Computed values

[DFT-r2SCAN] interstitial-type H defect near the interface of a monoclinic HfO2(001) layer on non-crystalline SiO2, 0.5 Å into the amorphous SiO2 from interface 1, bonded to 1 O at charge +1, bonded to 2 Hf at charge -1 (remark: one site in one model; its depth differs with its charge; the same calculation in HSE06 missed its lab check): thermodynamic transition level ε(+1/-1) referenced to the valence band maximum of monoclinic HfO2 = 3.47 eV